Simulation summary

Formula  System  Method  Remark  Result
gaseous AlF2Br⁺  doublet, cation of: bromodifluoroaluminium  ωB97X-D3(BJ)  -  Al–F distance (center to ligand) 1.608 Å; r(Al-Br) 2.414 Å; narrowest Br–Al–F angle 106 °; widest angle at aluminum between Al–Br and Al–F bonds 107 °; F–Al–F angle 147 °
product complex of the vapor-phase ligand redistribution MoOF4 + AlH3 → MoH(O)F3 + AlH2F  calculated as a singlet  ωB97X-V  -  Al-F internuclear distance for the bond formed in going from reactants to products 1.65 Å; aluminum-fluorine bond order from Mayer analysis for the bond that the reaction forms 1.11
gaseous AlF2  name: aluminium difluoride  ωB97X-D3(BJ)  -  Al–F distance (center to ligand) 1.653 Å; F–Al–F angle 119 °
gas-phase reaction AlF3 + HCl → AlClF2 + HF  -  ωB97X-D3(BJ)  -  d(Al-F) for the reacting bond of reactant 1 1.64 Å; MBO(Al–F) for the reacting bond in the first reactant 1.15; q_Hirshfeld(Al) in the first reactant 0.86 e; second reactant's reacting H–Cl bond length 1.28 Å; Mayer bond order of the reacting H-Cl bond in the second reactant 0.99
gaseous AlF3(CO)  name: carbonyltrifluoroaluminium  ωB97X-D3(BJ)  -  Al–F distance (center to ligand) 1.650 Å; r(Al-C) 2.213 Å; narrowest C–Al–F angle 96 °; widest angle at aluminum between Al–C and Al–F bonds 97 °; F–Al–F angle 119 °
product complex of the vapor-phase ligand redistribution RuF5 + AlCl3 → RuClF4 + AlCl2F  quartet spin state  ωB97X-D3(BJ)  spin-contaminated  Al-F internuclear distance for the bond formed in going from reactants to products 1.64 Å; aluminum-fluorine bond order from Mayer analysis for the bond that the reaction forms 1.16
pre-reactive complex for gas-phase ligand exchange between MoO2F2 and Al(CH3)3 to form MoO2(CH3)F and Al(CH3)2F  calculated as a singlet  ωB97X-D3(BJ)  -  Al-F internuclear distance for the bond formed in going from reactants to products 3.50 Å; aluminum-fluorine bond order from Mayer analysis for the bond that the reaction forms 0.00
pre-reactive complex for gas-phase ligand exchange between MoO2F2 and AlI3 to form MoO2FI and AlFI2  calculated as a singlet  ωB97X-D3(BJ)  -  Al-F internuclear distance for the bond formed in going from reactants to products 4.42 Å; aluminum-fluorine bond order from Mayer analysis for the bond that the reaction forms 0.00